First-principles data

HSE06 predicts that the (010) Ca2Zn3In surface [No. 8] (9.1 Å thin film) has a theoretical VBM–CBM gap of 0.00 eV.
PBEsol predicts that Pb2HfZrO6 [R-3] has a theoretical VBM–CBM gap of 2.65 eV.
r²SCAN gives ε1-Cu3Ge [No. 59] a cell volume per atom of 12.4 Å3/atom.
r²SCAN predicts that the (100) Si2C surface [No. 119] (8.1 Å thin film) has a density of states within about 0.2 eV of the Fermi energy of 0.155 states/eV per atom.
r²SCAN gives copper at the platinum position (Cu(Pt)) (6-fold site) in Pt3Se4 [No. 141] (1 in every 12 substituted) (remark: doubtful: it includes the strain energy of another functional's geometry) a ΔE_sub of 0.69 eV.
AM05 gives Bi substituting for Ni in L12 Ni3Fe [Pm-3m] (1 in 24) (remark: doubtful) a net spin magnetic moment per cell of 36.75 Bohr magnetons.
HSE06 predicts that Al3GaSe2S2Te2 [No. 1] has a theoretical VBM–CBM gap of 2.78 eV.
HSE06 gives the (110) ordered PdIn0.75Al0.25 surface [No. 123] (8.9 Å thin film) a theoretical VBM–CBM gap of 0.00 eV.
r²SCAN predicts that Ge substituting for In in Ni3InSnS2 [R-3m] (1 in 4) has a lattice constant a of 5.421 Å, a unit-cell parameter c of 13.12 Å, a ⟨d_NN⟩ (dopant site, 6-fold coordination) of 2.552 Å and a lattice volume change on a per-atom basis of -0.737 %.
PBEsol gives the (10-10) Rh2Au3Zn4 surface [No. 164] (7.4 Å thin film) (remark: doubtful) a density of states within about 0.2 eV of the Fermi energy of 0.453 states/eV per atom.
r²SCAN+D4 gives Ba5Sr2 [No. 166] a density of states within about 0.2 eV of the Fermi energy of 1.279 states/eV per atom.
PBEsol predicts that BaCuSbTe3 [No. 11] has a Hill-averaged shear modulus G_H of 19.66 GPa, a VRH Young's modulus of 49.50 GPa, a polycrystalline Poisson's ratio ν (Hill average) of 0.259, a polycrystalline P-wave velocity of 3.121 km/s and a polycrystalline transverse sound velocity of 1.781 km/s.
SevenNet-l3i5 (machine-learned potential) gives Sc2Ni2Zn [No. 71] a B_0 of 118 GPa.
HSE06 predicts that a neutral native oxygen interstitial (O(i)) in HFeO2 [No. 1] (32 atoms per supercell, pure elements as reference) (remark: doubtful: it includes the strain energy of another functional's geometry) has a ΔE_f of 2.07 eV.
PBEsol gives the (001) surface of Co3PtNi2 [I41/amd] (5.3 Å film) a density of states within about 0.2 eV of the Fermi energy of 1.594 states/eV per atom, a DOS spin polarization near E_F of -76.36 % and a maximum spin magnetic moment on a single atom of 1.989 Bohr magnetons.
HSE06 gives Pb4STe2Se [C2/m] a cell volume per atom of 31.1 Å3/atom.
PBEsol predicts that the (100) surface of LaAuZn2Si [Imm2] (12.7 Å film) has a surface formation energy of 1.33 J/m^2.
revTPSS predicts that β-TeI [No. 12] has a theoretical VBM–CBM gap of 0.80 eV. In the lab, it shows a band gap of 0.78 eV (β, single crystal, thermal gap from conductivity, electrical conductivity vs temperature).
PBEsol predicts that the (010) Rb2H2Te surface [No. 15] (8.9 Å thin film) has a theoretical VBM–CBM gap of 2.21 eV.
HSE06 gives Zn substituting for Co in NbCo4Cu [F-43m] (1 in 16) (remark: doubtful) a net spin magnetic moment per cell of 21.63 Bohr magnetons.
r²SCAN+rVV10 gives nickel at the chromium position (Ni(Cr)) in NaCrSe2 [No. 164] (1 in every 9 substituted) a theoretical largest E_g near the Fermi energy of 0.939 eV and a theoretical gap between the highest occupied and lowest unoccupied levels of 0.000 eV.
r²SCAN predicts that Al3Sb2As [No. 63] has a B_0 of 71 GPa.
PBEsol gives the (010) InGa4AsSb4 surface [No. 8] (6.5 Å thin film) a WF of 4.70 eV.
HSE06 gives FePt2Ni [No. 12] a cell volume per atom of 13.8 Å3/atom.